First-principles data

antiparallel bilayer of CdI₂-type ZnCl₂ with AbC AcB stacking, stacking listed bottom to top, anions in uppercase by HSE06-D3(BJ) on r²SCAN+rVV10 geometries (remark: not checked against measurements) -> electrostatic potential step (vacuum above minus below) -2.6 mV
GaS/PtSSe van der Waals heterostructure with GaS below and PtSSe above, AbbA CbA stacked, PtSSe sequence S-Pt-Se from the bottom, stacking notation starts at the bottom, capitals mark anions, common in-plane lattice imposed on the layers by optB86b-vdW (remark: not checked against measurements) -> electrostatic potential step (vacuum above minus below) 480.3 mV, interlayer shear mode of rigid layers 20.2 cm-1, interlayer breathing mode of rigid layers 26.9 cm-1
bilayer of GaSe-type Ga2SSe (Se-Ga-Ga-S from the bottom) on GaSe in AbbA CbbC stacking, stacking notation starts at the bottom, capitals mark anions, common in-plane lattice imposed on the layers by rev-vdW-DF2 (remark: not checked against measurements) -> electrostatic potential step (vacuum above minus below) -264.6 mV, interlayer shear mode of rigid layers 13.9 cm-1, interlayer breathing mode of rigid layers 25.0 cm-1
a bilayer of ZrSSe (S-Zr-Se from the bottom) on SnS2 in AbC BcA stacking, sites lettered from the bottom, anions in capitals, strained to a common lattice by optB86b-vdW (remark: not checked against measurements) -> electrostatic potential step (vacuum above minus below) 59.4 mV, interlayer shear mode of rigid layers 13.7 cm-1, interlayer breathing mode of rigid layers 33.4 cm-1